Computed values

compound; system; method; ⟨d(Cd–Cl)⟩ [Å]; Cd–O(H) bond length (avg.) [Å]; d_avg(Cd–OH₂) [Å]; nHB donated to outer-shell waters; number of solute–outer water hydrogen bonds with the solute as acceptor
[CdCl3(OH)(H2O)]²⁻ dianion in the aqueous phase; trigonal bipyramidal, singlet; B3LYP-D4/C-PCM with 12 explicit outer waters; 2.610; 2.193; 2.505; 3; 11